Cs₃Bi₂P₃S₁₂ [P2₁/c, no. 14] / r2SCAN+rVV10 / enthalpy of formation -0.8 eV/atom
LaPt₂AlSi [P4/nmm, no. 129] / r2SCAN (remark: metallic, and in good metals electrons carry most of the heat) / bulk/shear modulus ratio 3.63 / speed of sound (longitudinal) 4.32 km s⁻¹ / v_t 1.94 km s⁻¹ / mean acoustic wave velocity 2.19 km s⁻¹ / Debye temperature 245 K / minimum lattice thermal conductivity κ_min 0.64 W/m·K
Ti4NbRu5 [P4/mmm] / r2SCAN / spectral reflectance R(λ) at 450 nm 64 % / spectral reflectance R(λ) at 550 nm 59 % / spectral reflectance R(λ) at 633 nm 58 % / spectral reflectance R(λ) at 650 nm 57 %
Sc₃MgRu₂ [P4/mmm, no. 123] / r2SCAN / electronic density of states at the Fermi level N(E_F) 0.60 per eV per atom